TiWO5 in #38 / DFT-r2SCAN (remark: without LO-TO splitting) / top zone-centre optical mode: 872 1/cm
TaRu5 in #189 / AM05 / enthalpy of formation: -0.1 eV/atom
Cs2ThSnS4 in P2/m / DFT-PBEsol / cell volume per atom: 30 Å^3/atom
Zr6Ti4AgAu in #139 / SCAN+rVV10 / density of electronic states g(E) within roughly 0.4 eV on either side of the Fermi level: 1.089 states/eV per atom
ordered In0.2Ga0.8As0.6Sb0.4 in #160 / LAK / density of electronic states g(E) within roughly 0.2 eV on either side of the Fermi level: 0.016 states/eV per atom
ordered Sc0.5Ga0.25Al0.25N in #10 / DFT-HSE06 / calculated minimum direct energy gap: 2.269 eV
ordered Mg0.75Zn0.25Se in #166, pressurized to 7.5 GPa / LAK / calculated bandgap: 1.7 eV
Ni6Ga4AlIn in #139 / DFT-HSE06 / enthalpy of formation: -0.4 eV/atom
ordered Mg0.25Cd0.75Se0.25Te0.75 in #156 / PBEsol+D3(BJ) / Debye temperature Θ_D from the average sound velocity: 159.6 K
CaMgAl2 in #225 / DFT-HSE06 / calculated bandgap: 0.0 eV
Na3Sr3Zn3BiAs2 in #44 / DFT-PBEsol / calculated bandgap: 0.2 eV
PbCdSn2Sb4 in #82, (001) in-plane biaxial strain of +1.6%, no out-of-plane cell relaxation / DFT-r2SCAN / mean nearest-neighbour distance: 2.908 Å / d_min(Cd–first shell): 2.914 Å / longest center-to-vertex distance in the Cd coordination polyhedron: 2.914 Å